Calculated properties

crystal & space group & system & method & remark & result \\
\hline
Cd6ZnS2Se5 & R3m & - & DFT-PBEsol & - & effective mass of electrons 0.07 m_0 \\
LiZrPtIn & F-43m & +2% biaxial strain in the (001) plane & DFT-r2SCAN & - & E$_{strain}$ 7.067 meV/atom; average in-plane normal stress (+ tensile, − compressive) 3.417 GPa \\
Pt3Ag2 & C2/m & - & WC & - & density of states N(E) averaged over approximately E$_{F}$ ± 0.4 eV 0.806 states/eV per atom \\
ZrTi3Cu4 & P4mm & on the lattice of ZrTi3Au4 & DFT-HSE06 & - & computed bandgap energy 0.00 eV \\
Sb$_{6}$WO$_{12}$ & R$\bar{3}$, #148 & - & DFT-HSE06 & - & computed bandgap energy 3.58 eV \\
AgHfSb & P4/nmm & - & PET-OMat-S (machine-learned potential) & doubtful: it relaxed to a cell whose proportions differ from the given one's by over 8%; without LO-TO splitting & ω$_{max}$(Γ) 157 cm^-1 \\
EuAuGe & P$\bar{6}$m2, #187 & - & optB86b-vdW+U & - & magnetization M 2.33 μB per atom \\
GeSiC & Imm2, #44 & +3% uniaxial strain along [100] & GFN1-xTB (tight binding) & - & V/N 15.6 Å³/atom \\